CoAgCu4 (P4mm), (110) surface, 3.7 Å film
functional: HSE06
remark: doubtful
degree of spin polarisation around EF: -2.54 %

FeCoPt (P-6m2), (11-20) surface, 6.1 Å film
functional: SevenNet-l3i5 (machine-learned potential)
surface formation energy: 2.53 J/m²